1. MgNbPd2 [P4/mmm]: r²SCAN interband ε2 (0.5 eV) 58, interband ε2 (0.75 eV) 50, interband ε2 (1 eV) 45, interband ε2 (1.25 eV) 39, interband ε2 (1.5 eV) 28, interband ε2 (2 eV) 18